r²SCAN gives BiSbTe$_{3}$ (space group R3m) (remark: doubtful: it includes the strain energy of another functional's geometry) a ΔH$_{f}$ of -0.2 eV atom⁻¹.

r²SCAN+rVV10 predicts that Mo$_{4}$S$_{3}$Te$_{5}$ (space group Cm) has a directional harmonic mean hole mass ⟨1/m$_{h}$*⟩⁻¹ of 1.866 m_0.

GW (G0W0@PBE) gives GaInO$_{3}$ (space group P6$_{3}$/mmc) a calculated E$_{gap}$ of 2.5 eV. When GaInO3 (β-Ga2O3 type, C2/m) is measured, the band gap is 3.3 eV (approximate).

LDA predicts that Pb2CuZnO4 (space group P4/mmm) (on the lattice of Pb2CuCdO4) has a mean density of states in a window of roughly ±0.2 eV centred on E$_{F}$ of 0.099 states/eV per atom.

r²SCAN+rVV10 gives Ge4SSe2Te (space group Pm) (remark: doubtful) an electron band mass of 0.29 m_0.

PBE gives InSc$_{5}$N$_{6}$ (space group R32) an electron band mass of 0.56 m_0.

MEAM (force field) gives MnFeCoNi (space group Pmm2) (-0.8% biaxial strain in the (001) plane) a ΔE vs. the undeformed cell of 1.325 meV per atom and an average in-plane normal stress (+ tensile, − compressive) of -2.315 GPa.

PBE0 gives YScAl2N4 (space group C2/m) a calculated minimum vertical band gap of 3.590 eV.